At the DFT (PBEsol) level, IrCo5 [Amm2] (at 1.5 GPa) shows a density of states within about 0.2 eV of the Fermi level of 1.105 states/eV per atom, a spin polarisation near the Fermi level of -22.65 % and a largest spin moment on one atom of 1.816 μB.